Computed values

phonons alone in r2SCAN, at 300 K gives perovskite NbCaO₃ a r2SCAN electron mean free path at 300 K of 6.4 nm.